First-principles data

Sc₂AlGaSiO₈ (space group Cm)
functional: PBEsol
electron band mass: 0.91 m_e

Sc₂TaNbO₈ (space group C222)
functional: r2SCAN
remark: doubtful
electron band mass: 0.52 m_e